DFT results

formula; symmetry; functional; result; measured
ZrGa2; Cmmm, orthorhombic; r²SCAN; "volumetric mass density 7.20 g/cm^3; ΔE vs. competing phases 26 meV per atom; E_coh 4.40 eV per atom; density of states at the Fermi energy 0.29 per eV per atom"; -
Mg5Ga2Sn; P4/mmm, tetragonal; r²SCAN; "volumetric mass density 3.86 g/cm^3; ΔE vs. competing phases 74 meV per atom; E_coh 2.31 eV per atom; density of states at the Fermi energy 0.36 per eV per atom"; -
Li4CuBeSi2; P-6m2, hexagonal; r²SCAN; "volumetric mass density 2.26 g/cm^3; ΔE vs. competing phases 21 meV per atom; E_coh 3.15 eV per atom; density of states at the Fermi energy 0.15 per eV per atom"; -
Ca2As; I4/mmm, tetragonal; PBE; "volumetric mass density 3.11 g/cm^3; ΔE vs. competing phases 43 meV per atom; E_coh 3.21 eV per atom; density of states at the Fermi energy 0.29 per eV per atom"; -
SrHg2BeS4; I-42m; r²SCAN; "volumetric mass density 5.89 g/cm^3; E_coh 3.24 eV per atom"; -
Sr2AsI; R-3m, rhombohedral; r²SCAN+rVV10; "volumetric mass density 4.42 g/cm^3; ΔE vs. competing phases -57 meV per atom; E_coh 3.81 eV per atom"; -
Pb2Sb2O7; Ima2; r²SCAN; "volumetric mass density 8.24 g/cm^3; ΔE vs. competing phases 3 meV per atom; E_coh 4.29 eV per atom"; -
Pd5As; C2/m, monoclinic; r²SCAN; "volumetric mass density 11.12 g/cm^3; ΔE vs. competing phases -17 meV per atom; E_coh 4.17 eV per atom; density of states at the Fermi energy 0.49 per eV per atom"; Pd5As (monoclinic): density 11.33 g/cm³ (single crystal, measured density)
BaCu2O2; I41/amd, tetragonal; r²SCAN; "volumetric mass density 5.98 g/cm^3; E_coh 4.60 eV per atom"; -
YInS2; P-3m1, trigonal; optB86b-vdW; "volumetric mass density 4.33 g/cm^3; ΔE vs. competing phases 69 meV per atom"; -
CsPa2S6; P4/mmm, tetragonal; r²SCAN+rVV10; "volumetric mass density 4.55 g/cm^3; ΔE vs. competing phases 210 meV per atom; E_coh 5.17 eV per atom; density of states at the Fermi energy 0.43 per eV per atom"; -
ZrWMoO8; P3m1; r²SCAN+D4; "volumetric mass density 4.67 g/cm^3; ΔE vs. competing phases 40 meV per atom"; -
YPd2Cd; Fm-3m, cubic; PBEsol; "volumetric mass density 9.28 g/cm^3; density of states at the Fermi energy 0.51 per eV per atom"; -
Ca3Rh2Ge3; Cmcm, orthorhombic; r²SCAN; "volumetric mass density 5.44 g/cm^3; ΔE vs. competing phases 31 meV per atom; E_coh 4.38 eV per atom; density of states at the Fermi energy 0.42 per eV per atom"; -
Hg3SiF6; R-3; optB86b-vdW; "volumetric mass density 7.48 g/cm^3; ΔE vs. competing phases -27 meV per atom"; -
tetragonal LiYO2; I41/amd, tetragonal; r²SCAN+rVV10; "volumetric mass density 4.21 g/cm^3; ΔE vs. competing phases 31 meV per atom; E_coh 6.09 eV per atom"; LiYO2 (phase not stated): density 4.12 g/cm³
TiIrSi; Pnma, orthorhombic; r²SCAN; "volumetric mass density 10.27 g/cm^3; ΔE vs. competing phases -134 meV per atom; E_coh 6.56 eV per atom; density of states at the Fermi energy 0.75 per eV per atom"; -
Cs2AgNbS4; Fddd; r²SCAN+rVV10; "volumetric mass density 3.89 g/cm^3; E_coh 4.21 eV per atom"; -
NaLiSO4; P212121, orthorhombic; r²SCAN; "volumetric mass density 2.52 g/cm^3; ΔE vs. competing phases 13 meV per atom; E_coh 4.42 eV per atom"; NaLiSO4 (hexagonal, P31c): density 2.54 g/cm³
KLaTiO4; P4/nmm, tetragonal; r²SCAN; "volumetric mass density 4.85 g/cm^3; ΔE vs. competing phases -23 meV per atom; E_coh 6.24 eV per atom"; -
Mg2BeC; P63/mmc, hexagonal; r²SCAN; "volumetric mass density 2.26 g/cm^3; ΔE vs. competing phases 185 meV per atom; E_coh 3.63 eV per atom; density of states at the Fermi energy 0.10 per eV per atom"; -
YAg2Hg; Pmmn, orthorhombic; r²SCAN+rVV10; "volumetric mass density 10.25 g/cm^3; ΔE vs. competing phases 6 meV per atom; E_coh 3.19 eV per atom; density of states at the Fermi energy 0.51 per eV per atom"; -
La2NiIrSi6; P4mm, tetragonal; r²SCAN+rVV10; "volumetric mass density 6.65 g/cm^3; ΔE vs. competing phases 3 meV per atom; E_coh 5.78 eV per atom; density of states at the Fermi energy 0.30 per eV per atom"; -
Y2C; Fd-3m, cubic; r²SCAN+rVV10; "volumetric mass density 4.61 g/cm^3; ΔE vs. competing phases 17 meV per atom; E_coh 5.88 eV per atom; density of states at the Fermi energy 0.62 per eV per atom"; -